Calculated properties

thermal (plasma-free) ALD of Mo on Mo(321), MoCl4 + B2H6 chemistry, doses: 10 Pa for 2 s then 100 Pa for 10 s, with 5 s purges by a mean-field microkinetic model on RPBE//rev-vdW-DF2 (worse than guessing on published processes) (remark: this model missed its lab check; every site acts as a step edge in the model; saturation is unsure, as dense layers rebuild the surface; self-limited growth, with solid MoB2 favoured) → net Mo growth per cycle (200 °C) 0.51 atoms/nm²